Calculations on Ga2Al9InP6Sb6 (P1) (two solute atoms near each other) with CHGNet 0.3.0 (machine-learned potential) yield a pair interaction energy (negative = attractive) of -0.098 eV.
Calculations on Ru2Co3 (C2/m) with DFT-LDA yield a density of states N(E) averaged over approximately EF ± 0.2 eV of 1.597 states/eV per atom, a spin polarization ratio near the Fermi energy of -6.66 % and a highest spin magnetic moment among all atomic sites of 0.833 μB.
With r2SCAN meta-GGA, we obtain for TaRh (P4/nmm) a density of states N(E) averaged over approximately EF ± 0.4 eV of 0.818 states/eV per atom.
With r2SCAN meta-GGA, we obtain for Be2Cu4Sn2PS7 (Cm) (far configuration) an a of 22.87 Å, a unit-cell edge length b of 7.317 Å, a c lattice constant of 7.432 Å and a minimum P–P separation of 5.215 Å.